r2SCAN+rVV10 predicts that pyridine adsorbed on a free monolayer of MoSe2 (not dissociated, surface concentration 0.66E14 cm-2) has a closest nonbonded contact between adsorbate C and surface Se of 3.47 angstrom.